Computed values

inverse spinel Zn2SnO4 (Imma), (001) surface, ending in Sn2O4 over Zn, from the bulk band edges by HSE06 hybrid DFT => valence band maximum below the vacuum level 6.64 eV [expt.: Zn2SnO4 (Fd-3m): ionisation energy 7.94 eV]
(100)-oriented Ti3O3N2 surface (Cmcm, no. 63), Ti3O3N2-terminated, with Ti3O3N2 beneath, from the bulk band edges by r2SCAN meta-GGA => valence band maximum below the vacuum level 5.94 eV
(010)-oriented Ca2P2S6 surface (P2_1/c, no. 14), terminated by half a plane of S, with half a plane of S and CaP beneath, from the bulk band edges by r2SCAN meta-GGA => valence band maximum below the vacuum level 6.61 eV
(20-1)-oriented Cu6Zn3Sn3Se4S8 surface (Cm, no. 8), Zn3Sn3S6-terminated, with Cu6Se4S2 beneath, from the bulk band edges by HSE06 hybrid DFT => valence band maximum below the vacuum level 5.49 eV
(110)-oriented Sr(NO3)2 surface (Pa-3, no. 205), terminated by half a plane of O, with NO2 beneath, from the bulk band edges by HSE06 hybrid DFT => valence band maximum below the vacuum level 9.17 eV
strontium copper fluoride Sr2CuF6 (Cmce, no. 64), (100) facet, terminated by half a plane of Cu, with 2 F beneath, from the bulk band edges by r2SCAN meta-GGA => valence band maximum below the vacuum level 7.88 eV
HfGe2F8 (C2/m), (001) surface, ending in Ge over F, from the bulk band edges by HSE06 hybrid DFT => valence band maximum below the vacuum level 7.81 eV
yttrium silver tungsten oxide YAgW2O8 (C2/m, no. 12), (11-1) facet, terminated by half a plane of O, with half a plane of O and Ag beneath, from the bulk band edges by HSE06 hybrid DFT => valence band maximum below the vacuum level 8.60 eV